At the r²SCAN level, Pd3Bi (Pmmn) (on the lattice of Pd3Sn) shows a mean nearest-neighbour distance of 2.770 Å and a mean Bi-site bond distance (CN = 12) of 2.834 Å.
At the HSE06 level, chalcopyrite CuGaTe2 (I-42d) (+3% uniaxial strain along [100], other dimensions held) shows a mean nearest-neighbour distance of 2.636 Å, a shortest bond length from Te to its first coordination sphere of 2.626 Å and a distance from Te to its farthest first-shell neighbor of 2.665 Å.
At the r²SCAN level, AgNi7 (P4/mmm) (on the lattice of AgCu7) shows a mean nearest-neighbour distance of 2.495 Å and a mean Ni-site bond distance (CN = 12) of 2.565 Å.
According to r²SCAN, monoclinic In2CuAg3 (Pm) (+2.25% shear strain between [001] and [010]) has a mean nearest-neighbour distance of 2.837 Å, a shortest bond length from Ag to its first coordination sphere of 2.813 Å and a distance from Ag to its farthest first-shell neighbor of 3.112 Å.
According to r²SCAN, hexagonal CuCNS (P63mc) (+3.6% shear strain between [0001] and [1-100]) has a mean nearest-neighbour distance of 1.469 Å, a shortest bond length from Cu to its first coordination sphere of 1.884 Å and a distance from Cu to its farthest first-shell neighbor of 1.884 Å.
According to r²SCAN, cubic ReO3 (Pm-3m) (+1.5% uniaxial strain along [111], other dimensions held) has a mean nearest-neighbour distance of 1.883 Å, a shortest bond length from Re to its first coordination sphere of 1.883 Å and a distance from Re to its farthest first-shell neighbor of 1.883 Å.
According to r²SCAN+rVV10, monoclinic PdPtS4 (P21/c) (on the lattice of PtPdSe4) has a mean nearest-neighbour distance of 2.231 Å and a mean S-site bond distance (CN = 3) of 2.312 Å.
At the PBEsol level, orthorhombic BaMoO4 (barium molybdate(VI)) (Cmcm) shows a mean nearest-neighbour distance of 1.919 Å, a unit cell dimension a of 7.906 Å, a cell length b of 7.060 Å, a unit-cell edge length c of 8.015 Å and a mean Ba-site bond distance (CN = 8) of 2.765 Å.
At the r²SCAN+D3(BJ) level, trigonal TeSbBr (P3m1) (on the lattice of TeAsBr) shows a mean nearest-neighbour distance of 2.923 Å and a mean Sb-site bond distance (CN = 6) of 2.942 Å.
At the r²SCAN level, LiCa2AsO (P4/mmm) (on the lattice of LiCa2PO) shows a mean nearest-neighbour distance of 2.342 Å and a mean As-site bond distance (CN = 12) of 3.139 Å.
According to PBEsol, tetragonal HfGeTe (P4/nmm) (on the lattice of HfGeSe) has a mean nearest-neighbour distance of 2.714 Å and a mean Te-site bond distance (CN = 5) of 2.851 Å.
At the r²SCAN level, Sc3S2 (R-3m) (+2.25% shear strain between [11-20] and [0001]) shows a mean nearest-neighbour distance of 2.570 Å, a shortest bond length from S to its first coordination sphere of 2.569 Å and a distance from S to its farthest first-shell neighbor of 2.614 Å.